DFT results

formula, symmetry, system, method, remark, result
Na5InS4, P2_1/m, "neutral sodium vacancy defect (Vac_Na) (site 3 of 4), 40-atom cell, chemical potentials of the pure elements", r2SCAN+rVV10, -, formation energy 3.27 eV
Sc4FeTe, C2/c, -, GGA-PBEsol, -, density of states within about 0.4 eV of the Fermi level 0.944 states/eV per atom
Zr2PtAu3, P4mm, -, r2SCAN meta-GGA, -, density of states within about 0.4 eV of the Fermi level 0.373 states/eV per atom
Ge2Si2C, Cm, "(010) surface, 7.2 Å film", r2SCAN+rVV10, -, electron affinity 4.80 eV
BaYb2NiO5(100), Immm, 5.5 Å thick film, DFT-LDA, -, work function 3.98 eV
Si5C, P-3m1, "neutral C vacancy, 36-atom cell, Si-rich", r2SCAN meta-GGA, -, formation energy 1.52 eV
FeAuZn, P4/nmm, -, r2SCAN+rVV10, doubtful: it includes the strain energy of another functional's geometry, formation energy -0.06 eV per atom
In5AlAs2Sb4, Pm, "neutral antisite antimony on the indium sublattice (Sb_In) (site 3 of 5), 24-site supercell", r2SCAN meta-GGA, -, calculated gap between filled and empty levels 0.000 eV